Simulation summary

1. adsorbate-free Cu (111) facet, C atom (bonded to O and W, and to Cu of the surface; one of 2 alike) of intact adsorbed W(CO)6, coverage 1.14 × 10¹⁴ cm⁻²: r2SCAN+rVV10 (remark: at best metastable, as a reacted form is lower) internuclear distance of the carbon-oxygen bond 1.18 Å, internuclear distance of the carbon-tungsten bond 2.21 Å, carbon–copper bond distance to the surface 1.97 Å, height above the topmost non-hydrogen atom of the adsorbate-free surface 1.9 Å
2. O at a subsurface interstitial site of Si-terminated tetragonal MoSi<sub>2</sub>(112), O adlayer at 4.8 at./nm² (4 at./cell), most weakly held atom buried at its energetically preferred site 2.15–4.3 Å down, rest of the layer still on the surface: RPBE on rescaled rev-vdW-DF2 geometries (remark: the same calculation in rev-vdW-DF2 missed its lab check on pure metals; a host atom moved far off its site) energy relative to the O adatom 3.67 eV
3. NiSi<sub>2</sub> (nickel disilicide) (Fm-3m, #225), unsupported (111) film with a thickness of 1.55 nm, made, 15-atomic-layer slab, Si-terminated on both sides, unrelaxed spacing of 0.78 Å to the subsurface Ni layer: PBEsol on rescaled r2SCAN geometries (remark: not checked against measurements) energy per atom relative to the bulk crystal at 0 K 0.129 eV per atom, (E − E<sub>bulk</sub>)/A at 0 K (A the nominal surface area) 1.23 J m⁻²
4. monoclinic (P21/c) HfO2 with Mg on 6.25% of the cation sites and compensating vacancies on 3.12% of the O sites, stress-free, one quasi-random Hf30Mg2O62 cell: DFT-PBEsol (remark: not checked against measurements) smallest of the three pseudocubic lattice parameters 5.105 Å, intermediate pseudocubic lattice constant 5.147 Å, longest cell edge in the pseudocubic setting 5.272 Å
5. dissociation of adsorbed CH<sub>3</sub>OH into adsorbed CH<sub>2</sub>OH and H on Ni/Si-terminated NiSi(010) (b < a < c setting): r2SCAN+rVV10//rev-vdW-DF2 (remark: the same calculation in rev-vdW-DF2 missed its lab check) activation energy (E<sub>a</sub>) relative to the adsorbed reactant state 1.33 eV, transition-state level on the energy profile, with the gas-phase reactant as zero 0.27 eV
6. (La, Ta)-codoped t-HfO<sub>2</sub> (P42/nmc) with dopants on 6.25% and 6.25% of cation sites, respectively, zero stress, one Hf<sub>28</sub>La<sub>2</sub>Ta<sub>2</sub>O<sub>64</sub> special quasirandom structure (SQS): DFT (LDA) (remark: the same calculation in r2SCAN+rVV10 missed its lab check; the tetragonal cell is distorted, and is tetragonal only on average) E − E_Pca2_1 34.4 meV per formula unit
7. process e⁻ + GeCl<sub>2</sub>(OH)<sub>2</sub> → GeCl<sub>2</sub>(OH) + OH⁻ (dissociative attachment, gas phase): ωB97M-V//ωB97X-D3(BJ) (remark: not checked against measurements) 0 K thermochemical limit for the reaction 2.50 eV
8. bare (110) face of molybdenum, reaction Ru(tmm)(CO)3 → C7H5O3Ru* + H* (by C-H scission; Ru(tmm)(CO)3 = tricarbonyl(trimethylenemethane)ruthenium), 1.12 nm² slab cell, gas phase at 10 Pa: transition-state theory on r2SCAN+rVV10 (remark: this method missed its lab check on sticking probabilities; the adsorbed molecule has a nearly broken bond; with estimated vibrations) Arrhenius activation energy for reaction from the adsorbed state (250 °C) 0.44 eV, log10 of the prefactor of the reaction from the adsorbed state in s⁻¹ at 250 °C 13.3, base-10 logarithm of the unimolecular rate constant from the adsorbed state in s⁻¹ at 250 °C 9.1